DFT results

Q: What does PET-MAD-S 1.6 (machine-learned potential) give for Na5LiSe6 (P-62m)?
A: The cell volume per atom is 25.0 Å3/atom.

Q: What does DFT (PBE) give for Al3PAs2 (I-4m2)?
A: The lowest zone-center optical phonon frequency (negative if imaginary) is 92.50 cm^-1, the average electronic part of the relative permittivity is 9.037 and the polarization-averaged long-wavelength refractive index is 3.006.

Q: What does MACE-MPA-0 (machine-learned potential) give for RuRh₂CoAl₄ (P4mm) (-0.75% (001) biaxial strain)?
A: The E_strain is 1.747 meV atom⁻¹ and the mean in-plane stress σ∥ (positive = tensile) is -2.857 GPa.

Task: estimate the DFT (PBE) result for HfZrN₂ (P4/mmm).
Answer: cell volume per atom 12.0 Å3/atom